According to r²SCAN, ZnZrNb$_2$O$_8$ [P2, no. 3] (remark: signs depend on the cell's orientation) has an EO coefficient r43 of -2.25 pm/V, an EO coefficient r63 of -2.22 pm/V, an EO coefficient r22 of 1.37 pm/V, an EO coefficient r61 of -1.33 pm/V, an EO coefficient r41 of 0.96 pm/V and an EO coefficient r12 of -0.37 pm/V.
According to r²SCAN, Ba2Nb2TeO10 [Pbca] has a mean longitudinal optical phonon energy of 57 meV.
At the r2SCAN with spin–orbit coupling level, holes in defect chalcopyrite ZnGa2Se4 [I-4] shows a S (600 K, doping 1e+18 cm⁻³) of 647 uV/K, a S (600 K, doping 1e+19 cm⁻³) of 449 uV/K, a S (600 K, doping 1e+20 cm⁻³) of 259 uV/K and a S (600 K, doping 1e+21 cm⁻³) of 111 uV/K.
At the r2SCAN+U level, Sr$_2$HfMoO$_6$ [P2$_1$/c, no. 14] shows an rms atomic displacement of strontium per Cartesian direction at 0 K of 0.041 Å, an rms atomic displacement of hafnium per Cartesian direction at 0 K of 0.027 Å, an rms atomic displacement of molybdenum per Cartesian direction at 0 K of 0.030 Å and an rms atomic displacement of oxygen per Cartesian direction at 0 K of 0.059 Å.